[r2SCAN meta-GGA] Cs2SnGeI6 [P4/m] (remark: doubtful: the gap is so narrow that the bands may be inverted): orientationally averaged effective hole mass (harmonic average) = 0.048 m_e
[DFT (PBE)] SiZr2TiO8 [P-4m2]: volume = 10.7 Å³ per atom
[SevenNet-0 (machine-learned potential)] MgZn4O5 (magnesium zinc oxide) [I-4m2, #119]: arithmetic mean of the Voigt and Reuss shear moduli = 38.52 GPa, Young's modulus (Voigt–Reuss–Hill average) = 104.9 GPa, C11 = 197.3 GPa, C12 = 67.42 GPa, C13 = 114.2 GPa, C33 = 147.5 GPa
[PET-OMat-S+D3(BJ) (machine-learned potential)] In6As5N [P31m, #157], -2.4% isotropic strain within the (0001) plane: volume = 25.0 Å³ per atom